Computed values

Within HSE06 on r2SCAN geometries, an O atom (neighbours Ga at 1.87 Å (which has 4 O), Zn at 2.07 Å (4 O), In at 2.15 Å (5 O), In at 2.29 Å (5 O); 4.48 Å from the defect) at an O vacancy holding one H (charge 0; as H on metal; the missing O was bonded to 2 In and 1 Zn; nearest metals In at 1.8 Å, In at 2.0 Å, In at 2.6 Å, Ga at 3.2 Å and Ga at 3.3 Å) in a-InGaZnO4 (cooling rate 270 K/ps) (remark: not checked against measurements; a learned potential made the glass; this form is never the stable one in HSE06) is found to have an isotropic ¹⁷O hyperfine constant a_iso of -42.3 MHz, a principal value of A(¹⁷O) with the smallest magnitude of -32.1 MHz, an intermediate-magnitude principal value of the ¹⁷O hyperfine tensor of -32.3 MHz and a principal ¹⁷O hyperfine coupling constant of largest magnitude of -62.4 MHz.